First-principles data

| compound | space group | case | functional | conduction-band effective mass [m_e] | observed |
|---|---|---|---|---|---|
| monoclinic PtHfS₄ | C2/m | - | rVV10 | 0.38 | - |
| orthorhombic ordered AlP₀.₈As₀.₂ | Imm2 | -3% uniaxial strain along [100] | PBE+D3(BJ) | 0.33 | - |
| CuAu-ordered GaP₀.₅As₀.₅ | - | +1.6% biaxial strain in the (001) plane | PBE+D3 | 0.05 | - |
| cuprite (Cu₂O) | - | -1.2% biaxial strain in the (001) plane | DFT-r2SCAN | 0.92 | unstrained Cu2O (cuprite, Pn-3m): electron mass 0.99 m_e (polaron mass, uncorrected) |